DFT results

Within HISS, the •Si≡Si3 defect near the Al2O3/Si(001) interface (0.5 Å into the Si from interface 2, the lower (001) face of Si against Al2O3, total charge 0, reaction: Si• + HF → Si-F + H) (remark: one path at one site in one model; the released atom ends up bonded, not free; an end point may not be fully relaxed; the path dips below its end; the products have a lower arrangement; not checked against measurements) is found to have an EFS relative to neutral DB + HF(g) of -0.38 eV.